Computed values

With r²SCAN+rVV10, we obtain for one Sn atom on free-standing monolayer 1H-WSe2 with one W vacancy (where it lands from above, in a periodic sheet of 80 atoms) an E_HOMO vs. vacuum level on the side with the atom of -4.86 eV and an absolute LUMO level on the vacuum scale, atom side of -4.44 eV.
With HSE06+rVV10 on r²SCAN+rVV10 geometries, we obtain for single Ru atom on freestanding 1H-MoTe₂ monolayer with an Te divacancy formed by removing the top and bottom Te atoms of one column (relaxed adsorbed position, 61 atoms per periodic cell of the sheet) an E_HOMO vs. vacuum level on the side with the atom of -5.28 eV and an absolute LUMO level on the vacuum scale, atom side of -4.17 eV.
Calculations on lone Li atom on a substrate-free pristine 1T-PtSe₂ single layer (relaxed adsorbed position, 48 atoms per periodic cell of the sheet) with r²SCAN+rVV10 (remark: the spin state depends on the k-mesh) yield an E_HOMO vs. vacuum level on the side with the atom of -4.11 eV and an absolute LUMO level on the vacuum scale, atom side of -3.99 eV.
Calculations on one Mg atom on a free-standing 1H-MoSe₂ sheet missing one complete MoSe_6 trigonal prism (relaxed adsorbed position, 74 atoms per periodic cell of the sheet) with r²SCAN+rVV10 yield an E_HOMO vs. vacuum level on the side with the atom of -5.40 eV and an absolute LUMO level on the vacuum scale, atom side of -5.24 eV.